First-principles data

HSE06 hybrid DFT run on interstitial F in amorphous Ga-Zn oxide (Ga:Zn = 1:1) (remark: a learned potential made the glass; not checked against measurements; a lower hop is often missed; one hop doesn't show how mobile it is) finished: σ(Em,min) over sites, F single hop, q = -1 = 0.47 eV